Calculated properties

[r2SCAN+rVV10] Rb₃CrMn₂P₃ in Cmme: mean atomic volume = 24 A^3/atom
[r2SCAN] (011̄1)-oriented Pd₂ZnAl₂ surface in P3̄m1: surface energy σ = 1.3 J m⁻²
[PBE] Mn₄O₃(OH)₃Br₂ in R3m: magnetic moment = 0.5 Bohr magnetons per atom
[r2SCAN] SrSn in Cmcm: mass density = 4.91 g cm⁻³, formation energy ΔEcp relative to the most competing phases = -89 meV per atom, cohesive energy of the solid = 3.32 eV per atom, DOS at EF = 0.37 per eV per atom [observed: density 5.02 g/cm³ (CrB type, X-ray diffraction)]
[r2SCAN] Ba2CeTaO6 in Fm-3m: incompressibility = 137 GPa
[r2SCAN] Cu₃Ga in Pm3̄m: magnetic moment = 0.0 Bohr magnetons per atom
[r2SCAN] Rb₅KO₃ in Amm2: mass density = 4.14 g cm⁻³, formation energy ΔEcp relative to the most competing phases = 29 meV per atom, cohesive energy of the solid = 2.51 eV per atom
[G0W0 with the Bethe-Salpeter equation (from r2SCAN)] Rb₂SbBrCl₄ in P1 (remark: estimated for the indirect exciton, with the direct one at 4.41 eV): computed optical band gap (G0W0-BSE) = 4.19 eV